Calculated properties

* a free-standing (011) film of 8 cation layers cut from polar orthorhombic (Pca21) ZrO2, polar axis c, with 3 HCl taken up on each face per 38 Å² cell: r2SCAN+rVV10 (remark: not checked against measurements; it may have no barrier to the lower form; only metastable) bulk-referenced out-of-plane strain between cation planes 1 and 2 (labeled from the face with positive bound polarization charge) -9.2 %, bulk-referenced out-of-plane strain between cation planes 2 and 3 (labeled from the face with positive bound polarization charge) 4.3 %, bulk-referenced out-of-plane strain between cation planes 3 and 4 (labeled from the face with positive bound polarization charge) -0.1 %, bulk-referenced out-of-plane strain between cation planes 4 and 5 (labeled from the face with positive bound polarization charge) 2.4 %, bulk-referenced out-of-plane strain between cation planes 5 and 6 (labeled from the face with positive bound polarization charge) -1.5 %, bulk-referenced out-of-plane strain between cation planes 6 and 7 (labeled from the face with positive bound polarization charge) 7.0 %
* freestanding HfO2 membrane with (110) faces and 5 cation layers, derived from the polar oIII polymorph (Pca2_1), polar axis along c, clean surfaces: r2SCAN+rVV10 (remark: this method missed its lab check) interlayer relaxation between cation layers 1 and 2 relative to the bulk (numbered from the surface with the higher vacuum level) -9.8 %, interlayer relaxation between cation layers 2 and 3 relative to the bulk (numbered from the surface with the higher vacuum level) 2.3 %, interlayer relaxation between cation layers 3 and 4 relative to the bulk (numbered from the surface with the higher vacuum level) 5.2 %, interlayer relaxation between cation layers 4 and 5 relative to the bulk (numbered from the surface with the higher vacuum level) -15.5 %
* free-standing rutile (P42/mnm) TiO2(001) slab with 10 cation layers, under +2% biaxial strain, clean surfaces: r2SCAN+rVV10 (remark: this method missed its lab check) interlayer relaxation between cation layers 1 and 2 relative to the bulk (numbered from the surface with the higher vacuum level) -44.8 %, interlayer relaxation between cation layers 2 and 3 relative to the bulk (numbered from the surface with the higher vacuum level) 39.8 %, interlayer relaxation between cation layers 3 and 4 relative to the bulk (numbered from the surface with the higher vacuum level) -29.2 %, interlayer relaxation between cation layers 4 and 5 relative to the bulk (numbered from the surface with the higher vacuum level) 28.5 %, interlayer relaxation between cation layers 5 and 6 relative to the bulk (numbered from the surface with the higher vacuum level) -25.3 %, interlayer relaxation between cation layers 6 and 7 relative to the bulk (numbered from the surface with the higher vacuum level) 28.5 %
* unsupported 3-cation-layer Hf0.5Zr0.5O2 (100) slab cleaved from the antipolar Pbca phase, Miller indices referred to a 10.0 × 5.2 × 5.1 Å cell, alternating Hf and Zr planes, clean surface: r2SCAN+rVV10 (remark: this method missed its lab check; it may have no barrier to the lower form; only metastable) interlayer relaxation between cation layers 1 and 2 relative to the bulk (numbered from the surface with the higher vacuum level) -1.0 %, interlayer relaxation between cation layers 2 and 3 relative to the bulk (numbered from the surface with the higher vacuum level) -0.5 %
* a free-standing (10-10) film of 12 cation layers cut from α (corundum, R-3c) Al2O3, indexed on a 4.8 × 4.8 × 13.0 Å cell, with 2 × (O added as a peroxide) on each face per 62 Å² cell: r2SCAN+rVV10 (remark: not checked against measurements) Δd_1,2/d_bulk (cation layers counted from the surface, average of both surfaces) 5.9 %, Δd_2,3/d_bulk (cation layers counted from the surface, average of both surfaces) 2.1 %, Δd_3,4/d_bulk (cation layers counted from the surface, average of both surfaces) -2.0 %, Δd_4,5/d_bulk (cation layers counted from the surface, average of both surfaces) 1.2 %, Δd_5,6/d_bulk (cation layers counted from the surface, average of both surfaces) -0.8 %, Δd_6,7/d_bulk (cation layers counted from the surface, average of both surfaces) 0.5 %
* β-Ga2O3 film (C2/m phase, (100) orientation, free-standing, 6 cation layers), indexed on a 12.2 × 3.0 × 5.8 Å cell, 2×1 cell, with 1 × (O replaced by 2 Cl) on each face per 35 Å² cell: r2SCAN+rVV10 (remark: not checked against measurements) Δd_1,2/d_bulk (cation layers counted from the surface, average of both surfaces) 2.0 %, Δd_2,3/d_bulk (cation layers counted from the surface, average of both surfaces) -0.1 %, Δd_3,4/d_bulk (cation layers counted from the surface, average of both surfaces) -0.1 %